Simulation summary

We ran r²SCAN on an O atom (bonded to 1 Ga and 2 Zn; 2.67 Å from the defect) at an O vacancy (charge 0; the missing O was bonded to 2 Ga and 1 Zn; nearest metals Ga at 1.3 Å, Ga at 1.5 Å, Zn at 2.6 Å, Zn at 3.1 Å and Zn at 3.1 Å) in amorphous Ga-Zn-O with Ga:Zn = 1:5 (remark: not checked against measurements; a learned potential made the glass; with the core hole its sign may differ) and found that its O 1s XPS binding energy shift (initial-state approximation) referenced to the mean of all O sites in the defect-free film is -0.73 eV and its initial-state ΔBE(O 1s) vs. the same atom without the defect is -0.38 eV.

We ran r²SCAN on vanadium incorporated on the gallium sublattice in corundum-type Ga$_2$O$_3$ and found that its number of unpaired electrons in the +2 charge state is 0.0, its number of unpaired electrons in the +1 charge state is 1, its number of unpaired electrons in the 0 charge state is 2, its μ_V in the PAW sphere at defect charge state q = +1 is 0.98 Bohr magnetons and its μ_V in the PAW sphere at defect charge state q = 0 is 1.83 Bohr magnetons.